First-principles data

SOGGA predicts that BaYPdNiO5 (P4mm) (pressure: 5 GPa) has a volume per atom of 12.1 A^3/atom. r²SCAN gives In2BiS (P4/mmm) a volume per atom of 26.8 A^3/atom. GGA-PBEsol gives In2Al6AsPSb6 (Cm) (biaxially strained by -4.5% in the (001) plane) a volume per atom of 26.8 A^3/atom. rev-vdW-DF2 gives SnV2S5Te (P3m1) a volume per atom of 19.9 A^3/atom. HSE gives Hf5CrN6 (C2/m) (remark: not the ground state) a volume per atom of 11.2 A^3/atom. r2SCAN+D3(BJ) gives Na2BePbP2 (P3m1) (biaxially strained by -2% in the (0001) plane) a volume per atom of 20.7 A^3/atom. r²SCAN predicts that Zr4Pd5In (P4/mmm) has a volume per atom of 18.5 A^3/atom. r²SCAN predicts that CrRu2Ni9 (P4/mmm) has a volume per atom of 11.5 A^3/atom.